formula  space group  case  functional  spread of the adsorption energy of C over BEEF-vdW's ensemble [eV]  spread of the adsorption energy of O over BEEF-vdW's ensemble [eV]  spread of the adsorption energy of C less that of O over BEEF-vdW's ensemble [eV]
YNi4Si (001) surface  Cmmm  slab: large  the study of adsorption in BEEF-vdW (on RPBE's structures)  0.33  0.35  0.44